Simulation summary

one adsorbed tungsten atom at a step with a triangular microfacet (B type) on the (0001) surface of rhenium | r2SCAN+rVV10 | d(Re)_min at the bottom of the step 2.43 Å | Bader atomic charge at the step foot 0.24 e | magnitude of the Hirshfeld spin moment at the step's foot 0.00 μB